[r²SCAN ΔSCF] amorphous InGaO_x (In/Ga = 2/1), Ga atom (with a share of the trapped electrons; neighbours O at 1.87, 1.92 and 1.92 Å; nearest metal In at 2.72 Å; 1.68 Å from the defect) at an O vacancy (charge 0; the missing O was bonded to 2 In and 1 Ga; nearest metals Ga at 1.7 Å, In at 1.9 Å, In at 2.4 Å, In at 3.0 Å and Ga at 3.1 Å) (remark: not checked against measurements; a learned potential made the glass): gallium 2p core-level binding energy minus its mean value in the film without defects = -0.42 eV
[r²SCAN-D4/SMD//B3LYP-D4] Si-Si bond oxidation by H₂SO₅ in water (silicon cluster model SiH(OH)₂-SiH₃), 3 extra waters included explicitly, relative to the preassociated etchant at 1 M, single-step oxidation path (remark: this method missed its lab check; the change with temperature is unreliable): log10 of the Eyring rate constant per bond (s⁻¹) at 80 °C and 1 M preassociated etchant = 2.3, log10 of the Eyring rate constant per bond (s⁻¹) at 130 °C and 1 M preassociated etchant = 2.4
[r²SCAN + transition-state theory with a kT/h prefactor] Ga dangling bond back-bonded to three As atoms near the Al₂O₃/In₀.₅Ga₀.₅As(110) interface, 1.2 Å into the In0.5Ga0.5As from interface 1, the upper (110) face of In0.5Ga0.5As against Al2O3, total charge 0, reaction: Ga-H → bare Ga + H on a nearby anion (remark: one path at one site in one model; not checked against measurements): base-10 logarithm of the zero-point-corrected forward rate in s⁻¹ at 125 °C = -17.9, base-10 logarithm of the zero-point-corrected forward rate in s⁻¹ at 400 °C = -5.1, log10(k_rev/s⁻¹) with zero-point energy correction at 125 °C = 5.1, log10(k_rev/s⁻¹) with zero-point energy correction at 400 °C = 8.5
[PBEsol on r²SCAN geometries] Ta₅N₆ (P6₃/mcm), Rhᵢ defect (remark: not checked against measurements): Rh defect formation energy (reference: elemental bulk Rh) = 4.05 eV